{"compound": "Bi3SbTe6", "space_group": "P1", "system": "P_Te defect (site 1 of 6), 1 in 18", "method": "DFT (LDA)", "remark": "doubtful: it includes the strain energy of another functional's geometry", "substitutional energy [eV]": 1.22}
{"compound": "Y2Pd2Pb", "space_group": "P4/mbm", "system": "neutral Pd_i defect, 30-atom cell", "method": "DFT-r2SCAN", "displacement d_max of the most displaced host atom [Å]": 0.556}
{"compound": "LaLuY2O6", "space_group": "Cm", "method": "DFT-r2SCAN", "lattice parameter a [Å]": 13.35, "lattice parameter b [Å]": 3.649, "lattice parameter c [Å]": 6.546, "mass per unit volume [g cm⁻³]": 6.934, "average nearest-neighbor distance [Å]": 2.258, "β (conventional cell) [deg]": 118.1}
{"compound": "Ge9Si", "space_group": "Cm", "system": "Ga substituting for Ge (site 3 of 9), 1 in 27", "method": "DFT (LDA)", "lattice parameter a [Å]": 6.863, "lattice parameter b [Å]": 3.961, "lattice parameter c [Å]": 16.36, "mean dopant–neighbour distance over the 4 closest atoms [Å]": 2.414, "change in average atomic volume [%]": 0.023}
{"compound": "LaAgO2", "space_group": "P63/mmc", "system": "neutral V_O defect, 32-atom cell", "method": "r2SCAN+D4", "calculated largest gap near E_F [eV]": 1.808, "calculated gap between the highest occupied and lowest unoccupied levels [eV]": 1.808}
{"compound": "ScNbSi4", "space_group": "I4/mmm", "system": "W_Nb defect, 1 in 4", "method": "DFT-PBE", "remark": "doubtful: it includes the strain energy of another functional's geometry", "substitutional energy [eV]": 1.57}
{"compound": "NaN3", "space_group": "C2/m", "method": "r2SCAN+rVV10", "calculated E_gap [eV]": 4.33}
{"compound": "rocksalt hafnium mononitride", "system": "(001) facet, 11.3 Å film", "method": "DFT-PBE", "specific surface energy [J/m2]": 1.46}
{"compound": "hafnium titanate (HfTiO4)", "space_group": "P21212", "system": "(010) facet, 5.1 Å film", "method": "HSEsol", "ionization energy [eV]": 7.87}
{"compound": "β-sodium thioantimonate", "system": "(001) facet, 17.8 Å film", "method": "DFT-PBEsol", "electron affinity (EA) [eV]": 4.20}
{"compound": "khatyrkite (Al2Cu)", "method": "PBE+D3(BJ)", "average DOS within approximately ±0.4 eV of the Fermi level [states/eV per atom]": 0.346}
{"compound": "BaSrNb2O6", "space_group": "P4/mmm", "system": "neutral Sr_i defect, 30-atom cell, from the pure elements", "method": "WC", "remark": "doubtful: it includes the strain energy of another functional's geometry", "formation energy [eV]": 6.32}
{"compound": "indium(I) chloride (InCl)", "space_group": "P21/m", "method": "HSE06@PBE", "calculated E_gap [eV]": 1.75}
{"compound": "Bi2Se2IBr", "space_group": "Pmn21", "method": "DFT (LDA)", "remark": "doubtful: it includes the strain energy of another functional's geometry", "mixing energy relative to BiSeI and BiSeBr in the Pnma structure [meV/atom]": 3.090}
{"compound": "LaYGeI2", "space_group": "R3m", "method": "PBE+D3(BJ)", "formation enthalpy [eV/atom]": -1.45}
{"compound": "MoAlB MAB phase", "space_group": "Cmcm", "system": "Ga substituting for Al, 25% Ga", "method": "SCAN", "average DOS within approximately ±0.4 eV of the Fermi level [states/eV per atom]": 0.204}